DFT results

Task: estimate the HSE06 result for a substitutional Co impurity at the Au site in AuTlS2 (space group #127) (1 of 8 replaced) (remark: doubtful: it includes the strain energy of another functional's geometry).
Answer: ΔE_sub -0.98 eV

Q: What does LDA give for Sb substituting for S (site 3 of 3) in ZrPtS3Se (space group P3m1) (1 in 12) (remark: doubtful: it includes the strain energy of another functional's geometry)?
A: The ΔE_sub is 2.54 eV.

Q: What does rVV10 give for a substitutional Bi impurity at the Sn site (next to 3 S and 3 Se) in Sn2GeS2Se4 (space group #156) (1 of 8 replaced) (remark: doubtful: it relaxed to a cell whose proportions differ from the given one's by over 8%)?
A: The ΔE_sub is 0.83 eV.

Task: estimate the HSE06 result for a substitutional Nb impurity at the Hf site (site 1 of 2) in Hf2InTe4 (space group #10) (1 of 8 replaced) (remark: doubtful: it includes the strain energy of another functional's geometry).
Answer: ΔE_sub 1.34 eV

Task: estimate the WC result for a substitutional Zn impurity at the Ag site in Ag2PtF6 (space group #148) (1 of 8 replaced).
Answer: ΔE_sub -1.07 eV

Task: estimate the PET-OMAD-S (machine-learned potential) result for Zn substituting for Ga in Pt4GaSi (space group P4/mmm) (1 in 4).
Answer: ΔE_sub 0.71 eV

Task: estimate the r2SCAN result for a substitutional K impurity at the Cs site in Cs2AgAuTe2 (space group #187) (1 of 8 replaced).
Answer: ΔE_sub 0.20 eV

Task: estimate the HSE06 result for a substitutional Pd impurity at the Ir site in Y4IrIn (space group #216) (1 of 4 replaced).
Answer: ΔE_sub 0.12 eV